DFT results

- orthorhombic CrPd₅Au₆ (Immm): r²SCAN (remark: not the ground state) net magnetic moment 0.35 μB per atom
- tetragonal Sc₂RuZn₄ (P4/nmm), (100) slab, 16.7 Å film: r²SCAN mean distance to the nearest neighbour 2.555 Å, distance between the film's outermost nuclei 16.20 Å, shortest distance between two atoms 2.457 Å
- orthorhombic In₃GaAl₂Sb₆ (Pmm2), Ge_Sb defect (site 3 of 4), 1 in 24: PET-OMAD-S (machine-learned potential) substitution energy 0.63 eV
- delta-lithium aluminate, Zn_Al defect, 1 in 10: BEEF-vdW net spin moment of the cell 0.999 μB, largest spin moment on one atom 0.173 μB